First-principles data

C30H40Br2O2S2 [P-1] by r²SCAN+rVV10 → electron density-of-states effective mass 6.4 m_0, effective density of states at the conduction band edge at 300 K 4e+20 cm^-3, splitting between the lowest and second-lowest conduction bands 0.00 eV, hole effective mass 18 m_0, hole DOS effective mass 6.7 m_0, effective valence band density of states (300 K) 4.4e+20 cm^-3
Cr2O3 [R-3] by r²SCAN+U → electron density-of-states effective mass 4.2 m_0, effective density of states at the conduction band edge at 300 K 2.2e+20 cm^-3, ΔE to next CB (same spin) 0.00 eV, energy separation to the opposite-spin conduction band minimum 0.57 eV, hole effective mass 3.4 m_0, hole DOS effective mass 4.5 m_0
OsRb2Cl6 [I4/mmm] by r²SCAN+rVV10 → electron density-of-states effective mass 12 m_0, effective density of states at the conduction band edge at 300 K 1.1e+21 cm^-3, ΔE to next CB (same spin) 0.00 eV, hole effective mass 2.5 m_0, hole DOS effective mass 3.7 m_0, effective valence band density of states (300 K) 1.8e+20 cm^-3
RuI3Br [P21/m] by r²SCAN+rVV10 → electron density-of-states effective mass 1.8 m_0, effective density of states at the conduction band edge at 300 K 5.8e+19 cm^-3, ΔE to next CB (same spin) 0.00 eV, hole effective mass 2.0 m_0, hole DOS effective mass 3.2 m_0, effective valence band density of states (300 K) 1.4e+20 cm^-3
Bi2CmO4I [P4/mmm] by r2SCAN → electron density-of-states effective mass 0.26 m_0, effective density of states at the conduction band edge at 300 K 3.4e+18 cm^-3, ΔE to next CB (same spin) 1.60 eV, hole effective mass 2.1 m_0, hole DOS effective mass 3.2 m_0, effective valence band density of states (300 K) 1.4e+20 cm^-3
Pd3CoNa3O8 [C2/m] by r²SCAN+U → electron density-of-states effective mass 1.2 m_0, effective density of states at the conduction band edge at 300 K 3.5e+19 cm^-3, ΔE to next CB (same spin) 0.03 eV, hole effective mass 4.8 m_0, hole DOS effective mass 4.8 m_0, effective valence band density of states (300 K) 2.7e+20 cm^-3
AgMn2InSe4 [I-42m] by r²SCAN+rVV10 → electron density-of-states effective mass 0.24 m_0, effective density of states at the conduction band edge at 300 K 3e+18 cm^-3, ΔE to next CB (same spin) 1.00 eV, hole effective mass 2.9 m_0, hole DOS effective mass 4.7 m_0, effective valence band density of states (300 K) 2.6e+20 cm^-3
C12H8CuN2O4 [C2/c] by r²SCAN+rVV10 → electron density-of-states effective mass 25 m_0, effective density of states at the conduction band edge at 300 K 3.2e+21 cm^-3, ΔE to next CB (same spin) 0.67 eV, hole DOS effective mass 25 m_0, effective valence band density of states (300 K) 3.2e+21 cm^-3, separation of the two highest valence bands in the VBM spin channel 0.73 eV